First-principles data

Crystal, System, Functional, Remark, d_Br-Ti [Å], min. Br-Mo bond length (to surface) [Å], Maximum Br–Mo bond distance to the substrate [Å], z − z(top heavy atom of the adsorbate-free surface) [Å]
bare Mo(110) slab, "Br atom (in Br4Ti; bonded to Ti, and to 3 Mo of the surface; one of 2 alike) of reacted TiBr4 (split into Br2Ti (on Mo) and 2 × Br (on Mo)), coverage 0.89 per nm²", r2SCAN+rVV10, other products may be lower, 3.19, 2.69, 2.72, 2.1